With GW (G0W0 from r2SCAN), we obtain for RbSnInBr5Cl (P1) a calculated band gap of 4.01 eV.